Simulation summary

hydroxylated monoclinic HfO2(001), with 7.6 bridging OH per nm², N atom (in C7H12HfNO; bonded to 2 C and Hf, and to Hf of the surface) of the adsorbed product of the step O-Hf(C5H5)(NMe2)2* + H2O → O-Hf(C5H5)(NMe2)(OH)* + HNMe2 (earlier: HfCp(NMe2)3 binds at O-H and loses NMe2 as HNMe2), coverage 0.95 per nm² / r²SCAN ΔSCF on r²SCAN+rVV10 geometries (remark: not checked against measurements; the product may have lower forms) / N 1s core-level shift (CLS) vs. N bonded to 2 C and Hf in gas-phase CpHf(NMe2)3, averaged over 3 such atoms: -0.04 eV / initial-state N 1s binding energy shift vs. N bonded to 2 C and Hf in gas-phase HfCp(NMe2)3, mean of 3 such atoms: 1.02 eV / relaxation contribution to the N 1s BE shift relative to N bonded to 2 C and Hf in the free HfCp(NMe2)3 molecule, a mean over 3 such atoms: -1.06 eV
α-cristobalite SiO2(101) with 4.9 Q³ silanols/nm², N atom (in a molecule with no bond to the surface; bonded to 2 C and Si; accepting an H bond from O; one of 2 alike) of intact adsorbed SiH2(NMe2)2, coverage 0.61 per nm² / PBEsol ΔSCF on r²SCAN+rVV10 geometries (remark: not checked against measurements) / core-level N 1s binding-energy shift (relative to N bonded to 2 C and Si in gaseous SiH2(NMe2)2): 0.67 eV
adsorbate-free β-Si3N4(10-10), N atom (in C6H17HfN3; bonded to 2 C and Hf; one of 2 alike) of reacted Hf(NMe2)4 (split into C6H17HfN3 (on N and Si), H (on N) and C2H6N (on Si)), coverage 0.76 per nm² / r²SCAN ΔSCF on r²SCAN+rVV10 geometries (remark: not checked against measurements; other products may be lower) / N 1s core-level shift with respect to N bound to 2 C and Hf in gas-phase Hf(NMe2)4: 0.96 eV / initial-state term of ΔE_B(N 1s), referenced to N coordinated to 2 C and Hf in the free Hf(NMe₂)₄ molecule: 2.14 eV / N 1s binding-energy shift due to final-state effects, relative to nitrogen bonded to 2 C and Hf in gaseous tetrakis(dimethylamido)hafnium: -1.18 eV